Calculated properties

Q: What does mBJ give for rhombohedral BiFeO3 (space group R3c) (at 2.5 GPa)?
A: The calculated band-gap energy is 2.35 eV.

Q: What does PBE+D3(BJ) give for HfSSe (space group #187)?
A: The average volume per atom is 22.8 Å³/atom.